Simulation summary

Cl-doped Σ9 (114)[11̄0] symmetric tilt grain boundary of fcc Cu, one impurity atom per 1.08 nm² by r2SCAN (remark: not checked against measurements) → free-surface segregation energy from a substitutional site in bulk Cu (negative if bound) (solute left where the cleavage finds it) -3.04 eV